Computed values

We ran r²SCAN+rVV10 on the reaction O-H* + SiH3(NSi2H6) → O-SiH2(NSi2H6)* + H2 on methylated amorphous SiO2 (a model of SiOCH), with 2.8 Si-CH3 and 1.4 OH per nm² (1.45 nm² cell) (remark: one patch of a glass that a learned potential made; the slab may have a lower form) and found that its Bader charge of the reacting O atom at the transition state is -1.56 e and its Bader charge of the reacting Si atom at the transition state is 3.00 e.
When the reaction O-[C3H9Si]* + MoCl5 → O-MoCl4* + [C3H9Si]Cl at a full inhibitor layer of (dimethylamino)trimethylsilane (bound by SiMe3(NMe2) + H* → SiC3H9* + C2H7N; 2.5 per nm²) on amorphous HfO<sub>2</sub> with 6.7 OH per 100 Å² of surface (1.19 nm² cell) is calculated with r²SCAN+rVV10 (remark: an unconfirmed saddle; one patch of a glass that a learned potential made; other bonds change too), the Bader charge of the reacting O atom at the transition state is -1.02 e, the Bader charge of the reacting Si atom at the transition state is 2.90 e, the Bader charge of the reacting Mo atom at the transition state is 2.23 e and the Bader charge of the reacting Cl atom at the transition state is -0.64 e.
We ran r²SCAN+rVV10 on the reaction O-H* + MoO2Cl2 → O-MoO2Cl* + HCl at a full inhibitor layer of ethanethiol (bound by EtSH + OH* → C2H5S* + H2O; 4.5 per nm²), less one molecule per cell, on amorphous Al<sub>2</sub>O<sub>3</sub> with 7.2 OH per 100 Å² of surface (1.11 nm² cell) (remark: one patch of a glass that a learned potential made; the slab has a lower form) and found that its Bader charge of the reacting O atom at the transition state is -1.34 e, its Bader charge of the reacting H atom at the transition state is 0.53 e, its Bader charge of the reacting Mo atom at the transition state is 2.57 e and its Bader charge of the reacting Cl atom at the transition state is -0.61 e.